Computed values

SCAN+rVV10 predicts that pyrite-type manganese ditelluride (remark: doubtful: differences from other cells or methods may come from unequal k-meshes, smearings or other settings) has a DOS spin polarization near E_F of -53.97 %.
LDA gives C6H6In2F2Se4 in P-1 (at 1 GPa) (remark: doubtful) a harmonic average of the effective mass of holes over crystal directions of 3.569 m₀.
HISS predicts that TiMnCoSn in F-43m has a theoretical band gap of 1.25 eV.
r²SCAN+rVV10 gives Sn3TiSSe7 in Pm a DOS near E_F (about ±0.4 eV) of 0.290 states/eV per atom.
HSE06 gives ScCr2AlO6 in R3 a net spin moment of 0.60 Bohr magnetons per atom.
vdW-DF gives ZnY2N in Cmcm a DOS near E_F (about ±0.2 eV) of 0.471 states/eV per atom.
PBEsol+DMFT gives Cu2Ni4Fe in C2/m a maximum dynamically screened moment of a d shell in the paramagnetic state of 2.399 Bohr magnetons and a max. instantaneous d moment of 2.662 Bohr magnetons.
mBEEF gives CuNi2Co7 in P3m1 (under an applied pressure of 12 GPa) a net spin moment of 1.36 Bohr magnetons per atom.